Computed values

C14H10Br4FeS9 (space group P-1) | r²SCAN+D3(BJ) | maximum local spin moment 3.844 μB
CrTi5N6 (space group C2/m) | vdW-DF2 (remark: not the ground state) | calculated E_g 0.00 eV
CO2 (space group C2/m) | r2SCAN | calculated E_g 7.01 eV
Pd5Co3 (space group P2/m) | MACE-MPA-0 (machine-learned potential) (remark: not the ground state) | ΔH_f 0.05 eV atom⁻¹
B2 RuTi (space group Pm-3m), -1.5% [111] uniaxial strain, lateral dimensions fixed | SCAN+rVV10 | reflectivity at 589 nm 58.81 % | refractive index at 589 nm 5.879 | imaginary part of the refractive index at 589 nm 3.127 | refractive index at 193 nm 0.933 | imaginary part of the refractive index at 193 nm 2.998
Cr4Ta3Hf (space group P4/mmm) | SG4 | DOS near E_F (about ±0.2 eV) 1.308 states/eV per atom
Nb3CrC2N2 (space group P3m1) | MS-B86bl | reflectivity at 589 nm 43.90 % | refractive index at 589 nm 3.590 | imaginary part of the refractive index at 589 nm 2.128 | refractive index at 193 nm 2.252 | imaginary part of the refractive index at 193 nm 2.296
Ti2VSi2 (space group P4/mbm) | LDA (VWN) | DOS near E_F (about ±0.2 eV) 0.564 states/eV per atom